Simulation summary

| Crystal | System | Functional | Remark | Si–Cl distance of the forming or breaking bond in the activated complex [Å] | Zr–O distance of the forming or breaking bond in the activated complex [Å] | Si–O distance of the forming or breaking bond in the activated complex [Å] | Zr–Cl distance of the forming or breaking bond in the activated complex [Å] |
|---|---|---|---|---|---|---|---|
| amorphous SiO$_{2}$ surface bearing 4.1 OH groups per nm² | reaction O-[C3H9Si]* + ZrCl4 → O-ZrCl3* + [C3H9Si]Cl at a full inhibitor layer of (dimethylamino)trimethylsilane (bound by SiMe3(NMe2) + H* → SiC3H9* + C2H7N; 2.8 per nm²), less one molecule per cell,, 1.45 nm² cell | r²SCAN+rVV10 | one patch of a glass that a learned potential made; the slab has a lower form | 2.70 | 2.17 | 2.20 | 2.47 |